## K3Au3Bi2 in R-3m
r2SCAN+rVV10 results
theoretical density: 7.78 g cm⁻³
ΔE vs. competing phases: -19 meV/atom
E_coh: 2.82 eV per atom

## YSiB in I41md, #109
r²SCAN results
theoretical density: 4.72 g cm⁻³
ΔE vs. competing phases: 83 meV/atom
E_coh: 5.65 eV per atom
total density of states (TDOS) at E_F: 0.09 per eV per atom

## pyrochlore Lu2Sn2O7
r²SCAN results
theoretical density: 8.50 g cm⁻³
ΔE vs. competing phases: -18 meV/atom
E_coh: 5.98 eV per atom

## (H3O)BF4 in R3
r2SCAN+rVV10 results
theoretical density: 1.77 g cm⁻³
ΔE vs. competing phases: 34 meV/atom
E_coh: 4.33 eV per atom